Computed values

(11-20) ScP surface in P63/mmc, 5.5 Å thin film
functional: r2SCAN
E_vac − E_CBM: 4.16 eV

1T-PtSe2 in P-3m1, 2D slab, 1 ML
functional: PBE+D3(BJ)
E_vac − E_CBM: 4.29 eV